Crystal  Case  Method  Remark  Result
amorphous In-Ga oxide (In:Ga = 1:5)  In atom (bonded to 5 O; 2.66 Å from the defect) at interstitial H (charge -1; as a hydroxyl; nearest metals Ga at 2.6 Å, In at 2.7 Å, Ga at 2.8 Å, Ga at 2.9 Å and Ga at 3.2 Å)  HSE06 on r2SCAN geometries  such values missed their lab check, which had only other elements; a learned potential made the glass; metals trap two of the electrons, and in HSE06 such forms are almost never as stable as charge +1; includes a lasting rearrangement of the glass  ¹¹⁵In C_Q -355 MHz
amorphous indium gallium oxide with an atomic In:Ga ratio of 3:1  In atom (bonded to 6 O at 2.11 to 2.29 Å) (the higher in coupling of 2 such), melt-quench model no. 5, without defects  HSE06 on r2SCAN geometries  such values missed their lab check, which had only other elements; a learned potential made the glass; the sign means little, as η is near 1  ¹¹⁵In C_Q -161 MHz
a-InGaZnO (In:Ga:Zn = 1:1:2)  In atom (bonded to 5 O at 2.10 to 2.17 Å), melt-quench model no. 8, without defects  r2SCAN  such values missed their lab check, which had only other elements; a learned potential made the glass  ¹¹⁵In C_Q 154 MHz; electric-field-gradient (EFG) asymmetry η 0.88
amorphous indium gallium oxide with an atomic In:Ga ratio of 1:1  In atom (bonded to 6 O at 2.07 to 2.32 Å), melt-quench model no. 5, without defects  HSE06 on r2SCAN geometries  such values missed their lab check, which had only other elements; a learned potential made the glass  ¹¹⁵In C_Q -295 MHz
a-InGaZnO (In:Ga:Zn = 10:1:1)  In atom (bonded to 4 O; to 5 O without the defect; 2.14 Å from the defect) at an O vacancy with one H 2.7 Å away (charge -1; as H on metal; the missing O was bonded to 3 In; the metals nearest to the vacant site are Ga at 1.6 Å, In at 2.1 Å, In at 2.1 Å, In at 2.2 Å and In at 3.9 Å)  LAK on r2SCAN geometries  such values missed their lab check, which had only other elements; a learned potential made the glass; it may ionize in a larger cell; metals trap two of the electrons, and in HSE06 such forms are almost never as stable as charge +1  ¹¹⁵In C_Q 208 MHz
a-InGaZnO (In:Ga:Zn = 1:3:6)  In atom (bonded to 6 O; 3.71 Å from the defect) at interstitial H (charge +1; as a hydroxyl; nearest metals Zn at 2.4 Å, Zn at 2.4 Å, Zn at 2.5 Å, Ga at 2.6 Å and Zn at 2.6 Å)  LAK on r2SCAN geometries  such values missed their lab check, which had only other elements; a learned potential made the glass  ¹¹⁵In C_Q -289 MHz
a-InGaZnO (In:Ga:Zn = 3:1:1)  In atom (bonded to 6 O; 3.99 Å from the defect) at an O vacancy with one H 2.1 Å away (charge -1; as H on metal; the missing O was bonded to 1 In and 3 Zn; the metals nearest to the vacant site are Zn at 1.6 Å, Zn at 1.9 Å, In at 2.0 Å, Zn at 2.7 Å and Zn at 3.3 Å)  HSE06 on r2SCAN geometries  such values missed their lab check, which had only other elements; a learned potential made the glass; it may ionize in a larger cell; metals trap two of the electrons, and in HSE06 such forms are almost never as stable as charge +1  ¹¹⁵In C_Q 146 MHz
amorphous In-Zn oxide (In:Zn = 2:1)  In atom (bonded to 5 O at 2.07 to 2.34 Å), defect-free, quenched sample 6  r2SCAN  such values missed their lab check, which had only other elements; a learned potential made the glass  ¹¹⁵In C_Q 165 MHz; electric-field-gradient (EFG) asymmetry η 0.31
a-InGaZnO (In:Ga:Zn = 3:2:1)  In atom (bonded to 5 O; 3.50 Å from the defect) at an O vacancy (charge +2; the missing O was bonded to 1 In and 2 Ga; nearest metals Ga at 1.7 Å, In at 2.3 Å, Ga at 2.9 Å, Ga at 3.0 Å and In at 3.5 Å)  LAK on r2SCAN geometries  such values missed their lab check, which had only other elements; a learned potential made the glass  ¹¹⁵In C_Q -87 MHz
glassy In2O3  In atom (bonded to 6 O; 2.37 Å from the defect) at an O vacancy (charge +2; the missing O was bonded to 4 In; nearest metals In at 2.4 Å, In at 2.4 Å, In at 2.4 Å, In at 2.5 Å and In at 3.1 Å)  r2SCAN  such values missed their lab check, which had only other elements; a learned potential made the glass  ¹¹⁵In C_Q -104 MHz; electric-field-gradient (EFG) asymmetry η 0.77
amorphous In-Ga-Zn oxide (In:Ga:Zn = 3:1:2)  In atom (bonded to 5 O; to 6 O without the defect; 2.10 Å from the defect) at an O vacancy with one H 3.3 Å away (charge -1; as H on metal; the missing O was bonded to 3 In and 1 Zn; the metals nearest to the vacant site are In at 1.7 Å, In at 2.1 Å, In at 2.5 Å, In at 2.7 Å and Zn at 3.7 Å)  HSE06 on r2SCAN geometries  such values missed their lab check, which had only other elements; a learned potential made the glass; it may ionize in a larger cell; metals trap two of the electrons, and in HSE06 such forms are almost never as stable as charge +1; the sign means little, as η is near 1  ¹¹⁵In C_Q 214 MHz
amorphous indium zinc oxide with an atomic In:Zn ratio of 5:1  In atom (bonded to 6 O; 3.99 Å from the defect) at an O vacancy (charge +2; the missing O was bonded to 3 In and 1 Zn; nearest metals Zn at 2.1 Å, In at 2.4 Å, In at 2.5 Å, In at 2.6 Å and In at 3.1 Å)  LAK on r2SCAN geometries  such values missed their lab check, which had only other elements; a learned potential made the glass  ¹¹⁵In C_Q 230 MHz
a-InGaZnO (In:Ga:Zn = 4:1:1)  In atom (bonded to 6 O at 2.12 to 2.34 Å), melt-quench model no. 6, without defects  HSE06 on r2SCAN geometries  such values missed their lab check, which had only other elements; a learned potential made the glass  ¹¹⁵In C_Q -202 MHz
a-InGaZnO (In:Ga:Zn = 1:1:4)  In atom (bonded to 5 O; 3.97 Å from the defect) at an O vacancy holding one H (charge -1; as H on metal; the missing O was bonded to 1 Ga and 2 Zn; nearest metals Ga at 1.6 Å, Zn at 1.7 Å, Zn at 2.3 Å, Zn at 3.1 Å and Zn at 3.2 Å)  LAK on r2SCAN geometries  such values missed their lab check, which had only other elements; a learned potential made the glass; metals trap two of the electrons, and in HSE06 such forms are almost never as stable as charge +1; the sign means little, as η is near 1  ¹¹⁵In C_Q -181 MHz
melt-quenched amorphous InGaZnO4 (quench rate 3 K/ps)  In atom (bonded to 6 O; 3.79 Å from the defect) at an O vacancy holding one H (charge -1; as H on metal; the missing O was bonded to 3 Ga; nearest metals Ga at 1.7 Å, Ga at 2.0 Å, Ga at 2.2 Å, Ga at 3.0 Å and Zn at 3.3 Å)  HSE06 on r2SCAN geometries  such values missed their lab check, which had only other elements; a learned potential made the glass; metals trap two of the electrons, and in HSE06 such forms are almost never as stable as charge +1  ¹¹⁵In C_Q 219 MHz
amorphous In-Ga-Zn oxide (In:Ga:Zn = 5:1:6)  In atom (bonded to 5 O and 1 H; to 5 O without the defect; 2.06 Å from the defect) at an O vacancy with one H 2.0 Å away (charge -1; as H on metal; the missing O was bonded to 1 In, 1 Ga and 1 Zn; the metals nearest to the vacant site are Zn at 1.6 Å, Ga at 1.7 Å, In at 2.3 Å, Zn at 3.4 Å and In at 3.4 Å)  LAK on r2SCAN geometries  such values missed their lab check, which had only other elements; a learned potential made the glass; it may ionize in a larger cell; metals trap two of the electrons, and in HSE06 such forms are almost never as stable as charge +1  ¹¹⁵In C_Q -158 MHz
amorphous indium zinc oxide with an atomic In:Zn ratio of 1:3  In atom (bonded to 6 O; to 5 O without the defect; 3.40 Å from the defect) at an O vacancy (charge +2; the missing O was bonded to 4 Zn; nearest metals Zn at 1.5 Å, Zn at 1.9 Å, Zn at 2.8 Å, Zn at 2.9 Å and Zn at 3.0 Å)  r2SCAN  such values missed their lab check, which had only other elements; a learned potential made the glass; includes a lasting rearrangement of the glass  ¹¹⁵In C_Q -219 MHz; electric-field-gradient (EFG) asymmetry η 0.55
amorphous In-Ga-Zn oxide (In:Ga:Zn = 2:1:2)  In atom (neighbours O at 2.17, 2.18, 2.18, 2.22, 2.22 and 2.43 Å; nearest metal In at 3.09 Å; 3.34 Å from the defect) at interstitial H (charge +1; as a hydroxyl; nearest metals Ga at 2.4 Å, Zn at 2.4 Å, Ga at 2.9 Å, Zn at 3.0 Å and In at 3.3 Å)  LAK on r2SCAN geometries  such values missed their lab check, which had only other elements; a learned potential made the glass; the sign means little, as η is near 1  ¹¹⁵In C_Q 151 MHz; electric-field-gradient (EFG) asymmetry η 0.97
amorphous indium gallium oxide with an atomic In:Ga ratio of 2:1  In atom (bonded to 5 O; 3.85 Å from the defect) at an O vacancy holding one H (charge -1; as H on metal; the missing O was bonded to 2 In and 1 Ga; nearest metals Ga at 1.9 Å, In at 2.1 Å, In at 2.3 Å, In at 3.2 Å and Ga at 3.3 Å)  LAK on r2SCAN geometries  such values missed their lab check, which had only other elements; a learned potential made the glass; metals trap two of the electrons, and in HSE06 such forms are almost never as stable as charge +1  ¹¹⁵In C_Q -340 MHz
amorphous In-Ga-Zn oxide (In:Ga:Zn = 2:3:1)  In atom (bonded to 5 O; 3.02 Å from the defect) at an O vacancy holding one H (charge +1; as H on metal; the missing O was bonded to 1 In and 2 Ga; nearest metals Ga at 1.6 Å, In at 2.5 Å, Ga at 2.8 Å, Ga at 2.8 Å and In at 3.2 Å)  HSE06 on r2SCAN geometries  such values missed their lab check, which had only other elements; a learned potential made the glass; includes a lasting rearrangement of the glass  ¹¹⁵In C_Q 180 MHz
a-InGaZnO (In:Ga:Zn = 5:1:3)  In atom (bonded to 5 O and 1 H; to 6 O without the defect; 1.99 Å from the defect) at an O vacancy holding two H (charge 0; as two H on metals; the missing O was bonded to 2 In, 1 Ga and 1 Zn; nearest metals Zn at 2.1 Å, Ga at 2.1 Å, In at 2.2 Å, In at 2.3 Å and In at 3.4 Å)  r2SCAN  such values missed their lab check, which had only other elements; a learned potential made the glass; the sign means little, as η is near 1  ¹¹⁵In C_Q 153 MHz; electric-field-gradient (EFG) asymmetry η 0.93
a-InGaZnO (In:Ga:Zn = 2:1:3)  In atom (bonded to 6 O; to 5 O without the defect; 3.64 Å from the defect) at interstitial H (charge -1; as a hydroxyl; nearest metals Zn at 2.5 Å, Ga at 2.7 Å, Zn at 2.7 Å, In at 2.9 Å and In at 2.9 Å)  HSE06 on r2SCAN geometries  such values missed their lab check, which had only other elements; a learned potential made the glass; it may ionize in a larger cell; metals trap two of the electrons, and in HSE06 such forms are almost never as stable as charge +1; includes a lasting rearrangement of the glass  ¹¹⁵In C_Q -180 MHz
amorphous indium zinc oxide with an atomic In:Zn ratio of 1:2  In atom (bonded to 5 O at 2.08 to 2.20 Å), melt-quench model no. 6, without defects  HSE06 on r2SCAN geometries  such values missed their lab check, which had only other elements; a learned potential made the glass; the sign means little, as η is near 1  ¹¹⁵In C_Q 189 MHz
amorphous In-Zn oxide (In:Zn = 1:1)  In atom (bonded to 5 O at 2.02 to 2.20 Å), defect-free, quenched sample 6  HSE06 on r2SCAN geometries  such values missed their lab check, which had only other elements; a learned potential made the glass  ¹¹⁵In C_Q 332 MHz
a-InGaZnO (In:Ga:Zn = 2:1:1)  In atom (neighbours O at 2.06, 2.15, 2.20 and 2.25 Å; H at 1.77 Å; nearest metal Zn at 3.03 Å; 1.77 Å from the defect) at an O vacancy with one H 2.6 Å away (charge -1; as H on metal; the missing O was bonded to 2 In and 2 Zn; the metals nearest to the vacant site are Zn at 1.6 Å, In at 1.9 Å, In at 2.1 Å, Zn at 2.5 Å and Zn at 3.5 Å)  r2SCAN  such values missed their lab check, which had only other elements; a learned potential made the glass; metals trap two of the electrons, and in HSE06 such forms are almost never as stable as charge +1  ¹¹⁵In C_Q 244 MHz; electric-field-gradient (EFG) asymmetry η 0.72
amorphous indium gallium oxide with an atomic In:Ga ratio of 1:2  In atom (bonded to 5 O; to 6 O without the defect; 3.42 Å from the defect) at interstitial H (charge +1; as a hydroxyl; nearest metals Ga at 2.3 Å, Ga at 2.4 Å, In at 2.8 Å, Ga at 3.0 Å and Ga at 3.0 Å)  r2SCAN  such values missed their lab check, which had only other elements; a learned potential made the glass  ¹¹⁵In C_Q -238 MHz; electric-field-gradient (EFG) asymmetry η 0.57